compound	case	functional	remark	avg. bond length (stretching bonds) [Å]
alpha-cristobalite SiO2 (101) surface carrying 4.9 × 10¹⁴ single silanols/cm²	band of the antisymmetric C-H stretch of CH3 bonded to C (6 modes per cell) at the reacting site after the step O-HfCl3* + tBuOH → O-HfCl2(OtBu)* + HCl (earlier: HfCl4 binds at O-H and loses Cl as HCl), cell area 1.6 nm²	rev-vdW-DF2	the product may have lower forms	1.102